First-principles data

Zr2CoPt (Pmc21) | r2SCAN meta-GGA | E_f: -0.70 eV/atom
ZrCoNiSn (F-43m) | r2SCAN meta-GGA | E_f: -0.33 eV/atom
Rb2NaAs (P63/mmc) | r2SCAN meta-GGA | E_f: -0.47 eV/atom
MnGeCl4 (C2/m), sheet, 1 layer | r²SCAN+rVV10 | E_f: -1.23 eV/atom
AlBiPt2Zr2 (I-42d, No. 122) | DFT (PBEsol) | E_f: -0.92 eV/atom
GaIn2Ir2PdTa3 (Amm2, No. 38) | DFT (PBEsol) | E_f: -0.35 eV/atom
C4Nb2Ti3 (C2/m, No. 12) | PET-OMat-S (machine-learned potential) | E_f: -0.77 eV/atom
Mg2NbIr (F-43m) | N12 (remark: doubtful: it includes the strain energy of another functional's geometry) | E_f: -0.27 eV/atom
AsBiCu6S8 (F-43m, No. 216) | HSE06 hybrid DFT (remark: doubtful: it includes the strain energy of another functional's geometry) | E_f: -0.21 eV/atom
Zr3PtPd2Al3 (P-62m) | DFT-LDA (remark: doubtful: it includes the strain energy of another functional's geometry) | E_f: -0.87 eV/atom
CdPb2Te3 (P-3m1, No. 164) | r²SCAN+rVV10 | E_f: -0.45 eV/atom
Al4CdMnO8 (F-43m, No. 216) | DFT (PBEsol) | E_f: -2.59 eV/atom
Au4Cs3K (Im-3m, No. 229) | PET-OMAD-S+D3(BJ) (machine-learned potential) | E_f: -0.10 eV/atom
Mg4Zr2AgAu3Ga4 (Pm) | vdW-DF3-opt2 (remark: doubtful: it includes the strain energy of another functional's geometry) | E_f: -0.42 eV/atom
CuHf4Pd (P4/mmm, No. 123) | r²SCAN+D3(BJ)-ATM | E_f: -0.33 eV/atom
Cu3In2O6Sc (C2/m, No. 12) | optPBE-vdW | E_f: -1.71 eV/atom
KInI3 (R3) | DFT (PBEsol) | E_f: -1.04 eV/atom
BGeNaO4 (I-4, No. 82) | r2SCAN meta-GGA | E_f: -2.19 eV/atom
C4Ge3Si5Sn2 (Cm, No. 8) | rev-vdW-DF2 (remark: doubtful: it includes the strain energy of another functional's geometry) | E_f: 0.36 eV/atom
Ag12AuIn3 (Fmm2, No. 42) | SG4 (remark: doubtful: it includes the strain energy of another functional's geometry) | E_f: -0.07 eV/atom
SSeSi4Te2Zr4 (I4mm, No. 107) | DFT (PBEsol) | E_f: -1.05 eV/atom
Co5Ge2RuSi (Amm2, No. 38) | PET-OMat-S (machine-learned potential) | E_f: -0.17 eV/atom
Al4SSe4Te (Pmm2, No. 25) | r2SCAN meta-GGA | E_f: -0.96 eV/atom
Li2MgSSe3Zr (Pm, No. 6) | HSE06 hybrid DFT (remark: doubtful: it includes the strain energy of another functional's geometry) | E_f: -1.50 eV/atom